First-principles data

GW (G₀W₀@PBE) predicts that Li₃N (lithium nitride) [P6/mmm, hexagonal] (ε_biax = -1.2% in the (0001) plane) has a calculated direct band gap of 1.991 eV. HSE predicts that the titanium iron palladium antimonide Ti₂FePdSb₂ [I4̄2d, tetragonal] has a calculated direct band gap of 1.337 eV. r2SCAN+rVV10 predicts that BTe [Fmm2, orthorhombic] (applied [010]–[100] shear of +2.25%) (remark: doubtful: the k-points may have missed a band edge, or a crossing of bands) has a calculated direct band gap of 2.658 eV. HSE gives cotunnite hafnium oxide [Pnma, orthorhombic] (ε_biax = +3% in the (001) plane) a calculated direct band gap of 5.042 eV. Measurements on unstrained HfO2 (phase not stated) find a smallest direct gap of 5.9 eV.